tetragonal triiron boride in I-4, at a temperature of 600 K | DFT (r2SCAN) (remark: metallic, and in good metals electrons carry most of the heat; the lattice part leaves out scattering by electrons, so may be too high) | κ_lat 4.9 W m⁻¹ K⁻¹ | κL (isotopically pure) 5.0 W m⁻¹ K⁻¹ | lattice thermal conductivity at a crystallite size of 100 nm 3.9 W m⁻¹ K⁻¹ | lattice thermal diffusivity αL 1.2 mm²/s | isochoric heat capacity per unit volume 4.00 MJ/(m³ K) | heat-capacity-weighted relative anharmonic linewidth (% of phonon frequency) 2.1
CaMnSn in P4/nmm, at 600 K | DFT (r2SCAN) | κ_lat 2.1 W m⁻¹ K⁻¹ | κL (isotopically pure) 2.2 W m⁻¹ K⁻¹ | lattice thermal conductivity at a crystallite size of 100 nm 1.6 W m⁻¹ K⁻¹ | lattice thermal diffusivity αL 1.3 mm²/s | isochoric heat capacity per unit volume 1.63 MJ/(m³ K) | heat-capacity-weighted relative anharmonic linewidth (% of phonon frequency) 2.2
alpha-gadolinium metaborate, at a temperature of 600 K | DFT (r2SCAN) | a-axis phonon thermal conductivity κph 3.6 W m⁻¹ K⁻¹ | phonon thermal conductivity along b 1.5 W m⁻¹ K⁻¹ | lattice thermal conductivity along the c axis 1.4 W m⁻¹ K⁻¹
Ag4GeP10 in R3m, at a temperature of 600 K | DFT (r2SCAN) (remark: metallic, and in good metals electrons carry most of the heat; the lattice part leaves out scattering by electrons, so may be too high) | κ_lat 0.98 W m⁻¹ K⁻¹ | κL (isotopically pure) 0.98 W m⁻¹ K⁻¹ | lattice thermal conductivity at a crystallite size of 100 nm 0.76 W m⁻¹ K⁻¹ | lattice thermal diffusivity αL 0.48 mm²/s | isochoric heat capacity per unit volume 2.03 MJ/(m³ K) | heat-capacity-weighted relative anharmonic linewidth (% of phonon frequency) 6.5